Computed values

Li2GeTeO6 (R3)
functional: DFT (r2SCAN)
magnetic moment: 0.00 μB/atom

In3Ca8 (P-1)
functional: DFT (r2SCAN)
remark: the magnetic order is undecided
magnetic moment: 0.06 μB/atom

Sm2As4O9 (P-1)
functional: PBE0
remark: 4f moments left out
magnetic moment: 0.00 μB/atom

YKSe2 (R-3m)
functional: r2SCAN+rVV10
magnetic moment: 0.00 μB/atom

Ti8Pb7CaO24 (Pm-3m)
functional: hybrid DFT (HSE06)
magnetic moment: 0.00 μB/atom

Rh4TmGe2 (Pnma)
functional: DFT (r2SCAN)
remark: 4f moments left out
magnetic moment: 0.00 μB/atom

Nb4Mo3Ru (Pmmm)
functional: DFT (r2SCAN)
magnetic moment: 0.00 μB/atom

Pd7CaSe16O40 (P-1)
functional: HSE06+D3
magnetic moment: 0.00 μB/atom

spinel Sc2CdSe4
functional: DFT (r2SCAN)
magnetic moment: 0.00 μB/atom

Ga2Mg6Ba (P4/mmm)
functional: DFT (r2SCAN)
magnetic moment: 0.00 μB/atom

Bi4RbSe7 (C2/m)
functional: DFT (r2SCAN)
magnetic moment: 0.00 μB/atom

TlKO (C2/m)
functional: optB86b-vdW
magnetic moment: 0.00 μB/atom

CsLuCdSe3 (Cmcm)
functional: r2SCAN+rVV10
magnetic moment: 0.00 μB/atom

Ga5Au3Na2 (Cmc21)
functional: DFT (r2SCAN)
magnetic moment: 0.00 μB/atom

SrLa3ReSi5O18 (P1)
functional: DFT (r2SCAN)
magnetic moment: 0.00 μB/atom

KBiO2 (C2/c)
functional: HSEsol
magnetic moment: 0.00 μB/atom

Pt2Ca2Si (Fdd2)
functional: DFT (r2SCAN)
magnetic moment: 0.00 μB/atom

ErPt (Pnma)
functional: DFT (r2SCAN)
remark: 4f moments left out
magnetic moment: 0.00 μB/atom

ReW5 (Cmmm)
functional: DFT (r2SCAN)
magnetic moment: 0.00 μB/atom

La3PbTe2 (Immm)
functional: DFT (r2SCAN)
magnetic moment: 0.00 μB/atom

ZrSr6O8 (Fm-3m)
functional: r2SCAN0
magnetic moment: 0.00 μB/atom

MgSc2Si2 (P4/mbm)
functional: DFT (r2SCAN)
magnetic moment: 0.00 μB/atom

Hg6Tl2Te (C2/c)
functional: r2SCAN+rVV10
magnetic moment: 0.00 μB/atom

NiSc2Si3 (P6/mmm)
functional: DFT (r2SCAN)
magnetic moment: 0.00 μB/atom

AgPSe (Pnma)
functional: DFT (r2SCAN)
magnetic moment: 0.00 μB/atom

MoSc6O12 (R-3)
functional: DFT (r2SCAN)
magnetic moment: 0.00 μB/atom

Cu3RbS2 (C2/m)
functional: HSEsol
magnetic moment: 0.00 μB/atom

Cs16Hg7SnI8Br24 (Cm)
functional: hybrid DFT (HSE06)
magnetic moment: 0.00 μB/atom

VNi7Si16 (Fm-3m)
functional: DFT (r2SCAN)
magnetic moment: 0.00 μB/atom

Ni15NbSi24 (P3m1)
functional: DFT (r2SCAN)
magnetic moment: 0.00 μB/atom

RhLa16Si11 (P-4)
functional: DFT (r2SCAN)
magnetic moment: 0.00 μB/atom

Ca2PI (R-3m)
functional: r2SCAN+rVV10
magnetic moment: 0.00 μB/atom